Calculated properties

Compound	Symmetry	Theory	Remark	Mean density of states in a window of roughly ±0.4 eV centred on E_F [states/eV per atom]
TaWS2Se2	P3m1	PBE+D3(BJ)	doubtful: the average over energy may be far from the value at the Fermi level itself, and can even change the other way	0.350